[LDA] HfO2 (Pca21), +2.4% biaxial strain in the (010) plane: orientationally averaged effective hole mass (harmonic average) = 1.684 m_0
[PBE+D3(BJ)] β-N4Si3, -0.5% biaxial strain parallel to (10-10): orientationally averaged effective hole mass (harmonic average) = 0.991 m_0
[PBE] Rh2O3(II)-type In2O3, -1% biaxial strain parallel to (100): orientationally averaged effective hole mass (harmonic average) = 1.998 m_0, energy relative to the unstrained structure = 2.036 meV/atom, mean in-plane stress σ∥ (positive = tensile) = -2.338 GPa
[PBEsol] orthorhombic KLaO6Ti2 (Amm2, orthorhombic), +2% [100] uniaxial strain, lateral dimensions fixed (remark: doubtful): orientationally averaged effective hole mass (harmonic average) = 1.181 m_0